CrI₂ in C2/m, No. 12
functional: r2SCAN+U+rVV10
compression modulus: 17 GPa

Ca7RhN6 in Ibam
functional: r2SCAN meta-GGA
compression modulus: 89 GPa

Sc₅SnTe₅ in C2/m, No. 12
functional: r2SCAN+rVV10
compression modulus: 57 GPa

TiNiRuRh in Pmmm, No. 47
functional: r2SCAN meta-GGA
compression modulus: 244 GPa

carobbiite (KF)
functional: r2SCAN meta-GGA
compression modulus: 35 GPa
measured: bulk modulus = 31.7 GPa

Ba₂ZrTe₂S₂ in I4/mmm, No. 139
functional: r2SCAN+rVV10
compression modulus: 51 GPa

GdPdTl in P6̄2m, No. 189
functional: r2SCAN meta-GGA
compression modulus: 89 GPa

VCrAs₄ in Cm, No. 8
functional: r2SCAN meta-GGA
compression modulus: 95 GPa

half-Heusler GdNiSb
functional: r2SCAN meta-GGA
compression modulus: 95 GPa

V6CrGe in Amm2
functional: r2SCAN meta-GGA
compression modulus: 203 GPa

C₈H₈BiCl₃N₄ in P1̄, No. 2
functional: r2SCAN+rVV10
compression modulus: 15 GPa

AgBi₅Se₈ in F4̄3m, No. 216
functional: r2SCAN+rVV10
compression modulus: 51 GPa